Calculated properties

cubic CoMoNb2 (Fm-3m), Cr substitutional on Nb, 1 in 16 by DFT (r2SCAN) => electronic DOS in a window of about ±0.4 eV centered on the Fermi energy 0.643 states/eV per atom, degree of spin polarisation around EF 32.05 %, net μ_spin per cell 11.46 Bohr magnetons, largest on-site spin moment 2.744 Bohr magnetons
tetragonal Cu5Ag2(100) surface (I4/mmm), 5.5 Å film by hybrid DFT (HSE06) => calculated bandgap 0.00 eV
orthorhombic ZnCo2Sc2(100) surface (Immm), 9.8 Å film by rev-vdW-DF2 => electronic DOS in a window of about ±0.2 eV centered on the Fermi energy 0.754 states/eV per atom
rhombohedral Ir3Ta2Mg2 (R-3m), Pt substitutional on Ir (11-fold site), 1 in 12 by DFT (r2SCAN) => electronic DOS in a window of about ±0.4 eV centered on the Fermi energy 0.336 states/eV per atom
orthorhombic ordered Cd0.5Hg0.5Te(001) surface (Pnma), 6.0 Å film by TASK => calculated lowest direct bandgap 1.072 eV
orthorhombic Sc4TeSe3Cl4 (Fmm2) by DFT (LDA) => calculated bandgap 0.92 eV
Hf3VO8 (C2/m), neutral H interstitial, 36-atom cell by DFT-PBEsol => electronic DOS in a window of about ±0.4 eV centered on the Fermi energy 0.289 states/eV per atom, degree of spin polarisation around EF 99.68 %, net μ_spin per cell 4 Bohr magnetons, largest on-site spin moment 1.171 Bohr magnetons
tetragonal MoNb5Ti2(100) surface (I4/mmm), 4.6 Å film by DFT-PBEsol => work function 4.46 eV
3R-niobium diselenide (R3m), Bi substitutional on Se (site 1 of 2), 1 in 32 by GFN1-xTB (tight binding) (remark: doubtful: the cells may differ in a second way, such as a distortion that only some of them made, so their differences needn't come from the stated change) => electronic DOS in a window of about ±0.4 eV centered on the Fermi energy 0.996 states/eV per atom
WOI3 (P42/mnm), neutral Cu interstitial, 40-atom cell by DFT (LDA) => electronic DOS in a window of about ±0.4 eV centered on the Fermi energy 0.707 states/eV per atom
hexagonal Al3Co (P6_3/mmc) by rVV10 => electronic DOS in a window of about ±0.2 eV centered on the Fermi energy 0.202 states/eV per atom
RaAlO6I (P312), neutral O interstitial, 27-atom cell by DFT-PBEsol (remark: doubtful: the cell's symmetry or starting geometry may have kept it from a lower structure) => calculated largest spacing between adjacent energy levels near the Fermi level 2.460 eV, calculated E_LUMO − E_HOMO 0.000 eV